{"compound": "FrLi2As", "space_group": "Pmmn", "system": "(010) surface, 17.6 Å film", "method": "DFT (PBEsol)", "VBM depth below vacuum [eV]": 2.67}
{"compound": "MgLaRhGe2", "space_group": "I-4m2", "system": "(100) surface, 6.2 Å film", "method": "PET-OMat-S (machine-learned potential)", "γ_surf [J m-2]": 1.17}